{"compound": "Ba2SrAu2", "space_group": "P4/mbm", "method": "DFT-r2SCAN", "stiffness coefficient c11 [GPa]": 36.9, "stiffness coefficient c12 [GPa]": 19.7, "stiffness coefficient c13 [GPa]": 22.8, "stiffness coefficient c33 [GPa]": 43.0, "stiffness coefficient c44 [GPa]": 14.2, "stiffness coefficient c66 [GPa]": 11.6}
{"compound": "Cs2Ga2P2S9", "space_group": "Pmn21", "method": "r2SCAN+rVV10", "mean atomic volume [Å3/atom]": 28.5}